First-principles data

We ran SCAN+rVV10 on CuNiZrSi₂ (No. 119) (remark: doubtful: it includes the strain energy of another functional's geometry) and found that its ΔH_f is -0.72 eV/atom.